amorphous Ga-Zn oxide (Ga:Zn = 1:5), O atom (neighbours Zn at 1.96 Å (which has 4 O), Zn at 1.98 Å (4 O), Zn at 1.98 Å (4 O), Zn at 2.13 Å (4 O); 2.45 Å from the defect) with the most spin in its sphere at interstitial H (charge 0; as H on metal; nearest metals Zn at 1.7 Å, Zn at 1.7 Å, Ga at 2.9 Å, Zn at 3.0 Å and Zn at 3.1 Å) by LAK on r²SCAN geometries (remark: a learned potential made the glass; the structure isn't a minimum in HSE06; this form is never the stable one in HSE06) → Fermi contact coupling A_iso of ¹⁷O -44.0 MHz, smallest-magnitude principal value of the ¹⁷O hyperfine tensor -17.0 MHz, ¹⁷O hyperfine tensor eigenvalue of second-largest magnitude -18.0 MHz, ¹⁷O hyperfine principal value (largest in magnitude) -96.0 MHz
an interstitial O2 molecule in amorphous In-Ga-Zn oxide (In:Ga:Zn = 3:2:1), at a site beside a void where it rests at charge 0 as a triplet O2 molecule, with O bonded to no metal, and O bonded to no metal by r²SCAN (remark: a learned potential made the glass; not checked against measurements, and a related check on crystals missed; one site in one model) → effective electron–electron correlation energy U 0.23 eV
otherwise clean Si(001)-2×1, with one Sn atom in the nearest like top site that isn't bonded to the site, reaction H* + H* → H2(g) (recombinative desorption) at neighbouring atoms of two dimers in one row (Si-H and Si-H), 2.36 nm² cell by r²SCAN+rVV10 (remark: this method missed its lab check on barriers; a bare dimer is flat rather than buckled in some state) → barrier height 2.25 eV, reverse barrier from the adsorbed products 0.12 eV
CuAu-ordered Ga0.5Al0.5As (space group P-4m2), boron substituting for aluminum (BAl), ordered alloy, under the most favorable growth conditions for the defect, Δμ_B = -0.24 eV and Δμ_Al = -1.25 eV relative to the elemental phases by r²SCAN with HSE06 band edges (remark: not checked against measurements) → charge-state 0 formation energy (E_F at the VB maximum) 1.06 eV, ΔH_f (E_F = E_VBM + E_g/2) 1.06 eV
the reaction (Cp)* → CHCHCHCHCH* on Al-terminated θ-CuAl2(001) by RPBE//rev-vdW-DF2 (remark: not checked against measurements) → ΔE of reaction with adsorbates at infinite separation 0.31 eV
a-GaZnO (Ga:Zn = 2:1), Ga atom (bonded to 5 O at 1.91 to 1.99 Å), melt-quench model no. 2, without defects by HSE06 on r²SCAN geometries (remark: such values missed their lab check; a learned potential made the glass; the sign means little, as η is near 1) → ⁷¹Ga quadrupolar coupling constant C_Q -10.3 MHz
amorphous In-Ga-Zn oxide (In:Ga:Zn = 1:1:2), O atom (bonded to 2 In and 1 Zn at 2.03 to 2.08 Å), defect-free, quenched sample 4 by HSE06 on r²SCAN geometries (remark: such values missed their lab check; a learned potential made the glass) → ¹⁷O QCC (C_Q) 5.52 MHz
layered hexagonal (held flat) ZnO, clamped to the wurtzite phase's (0001) plane at -2% biaxial strain by GGA-PBEsol (remark: not checked against measurements) → film energy relative to the wurtzite-type film 367.3 meV per formula unit